- NiClBr (R3m), nanosheet, layer count 1: PET-OMat-S+D3(BJ) (machine-learned potential) heat of formation -0.7 eV per atom
- Bi2TeSe (R-3m): PBEsol heat of formation -0.1 eV per atom